Calculated properties

a-InGaZnO4 (cooling rate 3 K/ps), O atom (neighbours Ga at 2.11 Å (which has 5 O), In at 2.16 Å (5 O), In at 2.18 Å (5 O), In at 2.20 Å (6 O); 3.09 Å from the defect) at an O vacancy (charge +2; the missing O was bonded to 1 Ga and 2 Zn; nearest metals Zn at 2.1 Å, Ga at 2.1 Å, Zn at 2.9 Å, In at 2.9 Å and Ga at 3.1 Å); r²SCAN with half a core hole (remark: such values missed their lab check; a learned potential made the glass; includes a lasting rearrangement of the glass); E_onset(with defect) − E_onset(without defect) for the same atom's O K-edge absorption: -0.70 eV; O K-edge absorption centroid shift relative to the same atom without the defect: -0.04 eV